Computed values

OH-terminated m-HfO2(-111) (terminal OH: 2.3 nm⁻², bridging OH: 2.3 nm⁻²), surface Hf atom (bonded to 6 O, and to N of the adsorbate; 1.4 Å below the adsorbate-free surface's top heavy atom; one of 2 alike) beside reacted W(NtBu)2(NMe2)2 (turned into C12H31N4OW (with OH from the slab, on Hf and O)), coverage = 0.57/nm2
functional: PBEsol ΔSCF on r2SCAN+rVV10 geometries
remark: its lab check passed, but had no case like this; other products may be lower; less sure for a transition metal in a compound
Hf 4f7/2 CLS relative to the substrate component: 0.05 eV